First-principles data

As measured, SrSeO4 (P21/c) has a formation enthalpy of -1143 kJ/mol (298 K). SrSeO₄ (strontium selenate) (Cmcm) was studied in r2SCAN meta-GGA, where its formation energy equals -1.84 eV per atom. Neutral Se(P) in LaSrPSe (R3m) (28-atom cell, chemical potentials of the pure elements) was studied in MACE-MPA-0 (machine-learned potential), where its formation energy equals -1.28 eV. Within r2SCAN+SOC, the (100) surface of CaPtSiGe2 (I4mm) (17.4 Å film) (remark: doubtful: it includes the strain energy of another functional's geometry) is found to have a surface energy of 0.82 J/m². Ga(In) in Al₃In₂Sb₅ (Cm) (1 out of 6) was studied in PET-OMat-S (machine-learned potential), where its substitution energy equals -0.07 eV. Within DFT (PBEsol), NiHfGe (F4̄3m) is found to have a lowest optical phonon at the zone centre (negative if imaginary) of 198.8 cm⁻¹. thortveitite-type magnesium diphosphate was studied in DFT (PBEsol), where its hole mass (harmonic mean over directions) equals 2.180 m_e, its shear modulus (Hill average) equals 67.30 GPa, its Young's modulus (Hill average) equals 171.3 GPa, its Poisson's ratio (Hill average) equals 0.273, its longitudinal speed of sound in a polycrystal equals 8.270 km/s and its transverse speed of sound in a polycrystal equals 4.624 km/s. Within WC, Ag₄TeS₅ (I4/m) is found to have a density of states within about 0.4 eV of the Fermi level of 0.452 states/eV per atom. The (001) surface of NbTaV₂O₈ (Immm) (10.0 Å thick film) was studied in r2SCAN meta-GGA, where its density of states within about 0.2 eV of the Fermi level equals 0.304 states/eV per atom, its spin polarisation near the Fermi level equals 99.78 % and its largest spin moment on one atom equals 1.546 μB. Within HISS, the (112̄0) surface of ZrSnBr₆ (R3̄) (6.8 Å thick film) is found to have an electron affinity of 3.77 eV. Sr(Ti) (11-fold site) in omega-phase titanium (1 out of 36) was studied in r2SCAN meta-GGA, where its substitution energy equals 3.53 eV. Neutral v(S) (site 2 of 3) in Sc₈P₃S₄ (C2/m) (periodic cell with 30 atoms) was studied in DFT (PBEsol), where its density of states within about 0.4 eV of the Fermi level equals 0.460 states/eV per atom. Within BEEF-vdW, Sr₆Te₃S₂Se (C2) (remark: doubtful: it includes the strain energy of another functional's geometry) is found to have a formation energy of -1.97 eV per atom. A neutral Lu vacancy in LuRhSn (P31m) (27-atom cell) was studied in HSE06 hybrid DFT, where its density of states within about 0.4 eV of the Fermi level equals 0.428 states/eV per atom. A sheet of Ta2Pt3S2Se8 (C2/m) (1 layer) was studied in r2SCAN+D3(BJ), where its density of states within about 0.2 eV of the Fermi level equals 0.228 states/eV per atom. A vanadium-for-Zr substitution in AlB2-type zirconium diboride (1 out of 8) was studied in rev-vdW-DF2, where its density of states within about 0.4 eV of the Fermi level equals 0.181 states/eV per atom. As measured, TiO2 (phase not stated) has an electron affinity of 4.1 eV. The (001) surface of TiO₂ (titania) (Pnma) (9.0 Å thick film) was studied in WC, where its electron affinity equals 4.12 eV.